DFT results

Calculations on substitutional Cu on the C site in 3C-silicon carbide (1 × 10²⁰ cm⁻³ defects in the +2 charge state, 1 unpaired electron each, excluding scattering by free carriers) with PBEsol (partly with r2SCAN force constants) + T-matrix and Boltzmann transport (remark: the same calculation in r2SCAN missed its lab check on dopants that give free carriers; the defect's scattering is probably a little low; leaves out scattering by the defect's spin or reorientation; may not be converged in the phonon mesh; rough, as its electronic state depends on the k-points; sensitive to a small gap between the defect's levels) yield a phonon thermal conductivity kph at 300 K for a Casimir length of 20 nm of 26.3 W/(m·K), a phonon thermal conductivity kph at 300 K for a Casimir length of 100 nm of 50.6 W/(m·K) and a phonon thermal conductivity kph at 300 K for a Casimir length of 1000 nm of 72.6 W/(m·K).